- TlGeVI₆ in P312, trigonal: r2SCAN+U+rVV10 in-plane (ab) electron effective mass 3.3 m_e, m_e* along c 12 m_e
- CsRb₂Ca₂F₇ in I4/mmm, tetragonal: r2SCAN meta-GGA in-plane (ab) electron effective mass 0.54 m_e, m_e* along c 0.80 m_e
- KMnSbI₆ in P312, trigonal: r2SCAN+U+rVV10 in-plane (ab) electron effective mass 1.2 m_e, m_e* along c 0.81 m_e
- NpHBr₆ in C2/m, monoclinic: r2SCAN+rVV10 effective electron mass in the b direction 13 m_e, electron effective mass in a direction tilted 13 degrees from the perpendicular to the ab plane 23 m_e
- LiTl₂CuTe₂ in Ibam, orthorhombic: r2SCAN+rVV10 effective electron mass in the b direction 0.17 m_e, m_e* along c 0.21 m_e, electron effective mass along [100] 0.36 m_e
- AgZrO(AsO₄) in C2/c, monoclinic: r2SCAN meta-GGA effective electron mass in the b direction 0.40 m_e, effective mass of electrons at an angle of 13° to the normal of the (100) plane 0.50 m_e, electron effective mass m_e* at 13° from c 0.63 m_e
- C₄H₈Li₂N₈O₁₀ in P1̄, triclinic: r2SCAN+rVV10 electron effective mass along [100] 2.4 m_e
- Bi₂In₄S₉ in P2₁/m, monoclinic: r2SCAN+rVV10 effective electron mass in the b direction 0.24 m_e, electron effective mass along [100] 0.57 m_e, electron effective mass perpendicular to the ab plane 0.75 m_e
- Na₃In₃GeO₈ in R3̄m, rhombohedral: r2SCAN meta-GGA in-plane (ab) electron effective mass 0.30 m_e, m_e* along c 0.43 m_e
- C9H15GdO12 in Cc: r2SCAN+rVV10 electron effective mass m_e* at 3° from c 1.8 m_e, effective mass of electrons at an angle of 3° to the normal of the (100) plane 4.3 m_e, effective electron mass in the b direction 33 m_e
- Al₂AmBr₈ in P2/c, monoclinic: r2SCAN+rVV10 m_e* along c 0.30 m_e, effective electron mass in the b direction 0.40 m_e, electron effective mass perpendicular to the bc plane 0.85 m_e
- Cs₄InBr₅ in I4, tetragonal: r2SCAN+rVV10 in-plane (ab) electron effective mass 18 m_e, m_e* along c 0.25 m_e
- CsTl₂Sb₂Cl₉ in P3̄m1, trigonal: r2SCAN+rVV10 in-plane (ab) electron effective mass 0.93 m_e, m_e* along c 0.55 m_e
- C₁₆H₁₁Cl₃O₅ in P1̄, triclinic: r2SCAN+rVV10 effective electron mass at 7° to the a direction 1.4 m_e, conduction-band effective mass at 8° to the b direction 3.0 m_e
- K₃Na₃PbCl₈ in R3̄m, rhombohedral: r2SCAN+rVV10 in-plane (ab) electron effective mass 0.72 m_e, m_e* along c 3.1 m_e
- CuInTeS in I2₁2₁2₁, orthorhombic: r2SCAN+rVV10 electron effective mass along [100] 0.067 m_e, effective electron mass in the b direction 0.070 m_e, m_e* along c 0.075 m_e
- Y₂TiS₅ in Pnma, orthorhombic: r2SCAN meta-GGA effective electron mass in the b direction 2.9 m_e, electron effective mass along [100] 5.5 m_e, m_e* along c 8.2 m_e
- RbPuGe₂Br₈ in P1̄, triclinic: r2SCAN+rVV10 conduction-band effective mass at 4° to the b direction 13 m_e, effective electron mass at 2° to the a direction 23 m_e
- TlSbSe₂ in P2₁/m, monoclinic: r2SCAN+rVV10 effective electron mass in the b direction 0.13 m_e, effective electron mass at 4° to the a direction 0.14 m_e, electron effective mass in a direction tilted 4 degrees from the perpendicular to the ab plane 0.62 m_e
- InB₃O₆ in C2, monoclinic: r2SCAN meta-GGA electron effective mass m_e* at 10° from c 0.56 m_e, effective mass of electrons at an angle of 10° to the normal of the (100) plane 0.64 m_e, effective electron mass in the b direction 0.68 m_e
- SrLaCuTe₃ in Pnma, orthorhombic: r2SCAN+rVV10 effective electron mass in the b direction 0.35 m_e, m_e* along c 0.94 m_e, electron effective mass along [100] 0.95 m_e
- Sr₃FeMoO₇ in I4mm, tetragonal: r2SCAN+U in-plane (ab) electron effective mass 5.6 m_e, m_e* along c 30 m_e
- AmAtF in P4/nmm, tetragonal: r2SCAN+rVV10 in-plane (ab) electron effective mass 0.22 m_e, m_e* along c 0.26 m_e
- Sr₃BiAlO₆ in P2₁/c, monoclinic: r2SCAN meta-GGA effective electron mass at 3° to the a direction 0.41 m_e, electron effective mass in a direction tilted 3 degrees from the perpendicular to the ab plane 3.2 m_e